Simulation summary

- cubic Cs₂LiGaF₆ (Fm3̄m, no. 225): DD-r2SCANH calculated band gap E_g 11.35 eV
- Mn4Co3Al (Immm): PBEsol+DMFT calculated band gap E_g 0.00 eV
- tetragonal CdAs₂ (I4₁22, no. 98): HSEsol calculated band gap E_g 0.88 eV; vs experiment: band gap = 1.0 eV (approximate value, crystalline)
- trigonal SnI₂O₃S₂ (P3₁21, no. 152): LAK calculated band gap E_g 1.30 eV
- Bi2S3 (R-3m): MGGAC calculated band gap E_g 0.00 eV; vs experiment: Bi2S3 (phase not stated): band gap = 1.3 eV (direct, approximate)
- trigonal PbCdSnTe₃ (P3m1, no. 156), (0001) in-plane biaxial strain of +1.2%: HSEsol calculated band gap E_g 0.29 eV
- monoclinic In₂Ga₄TeS₃Se₂ (Cm, no. 8), under +1.5% shear between [010] and [001]: HSE06+D3 calculated band gap E_g 1.98 eV
- rhombohedral Cd₇PbS₇Se (R3m, no. 160): PBEsol calculated band gap E_g 0.86 eV